DFT results

We ran r2SCAN with spin–orbit coupling on MgMnPd$_6$ (P4/mmm, #123) and found that its orbital moments (spins along c, Mn) is 0.014 μB and its orbital moments (spins along a, Mn) is 0.014 μB.

When CsHgAsS3 (P21/c) is calculated with r2SCAN+rVV10, the field gradient Vzz (Hg) is 26.2 ×10²¹ V/m² and the field gradient's asymmetry (Hg) is 0.75.